First-principles data

compound, system, theory, remark, bulk-referenced IP of the surface with the higher vacuum energy [eV], E_vac − E_VBM(bulk) on the side with the lower vacuum level [eV]
a free-standing (010) film of 6 cation layers cut from polar orthorhombic (Pca21) Hf0.5Zr0.5O2, "polar axis c, Hf and Zr in alternate planes, with 2 × (O added as a peroxide) on each face per 27 Å² cell", HSE06 on r²SCAN+rVV10 geometries, this method missed its lab check; the k-mesh can miss a band edge, 10.28, 8.98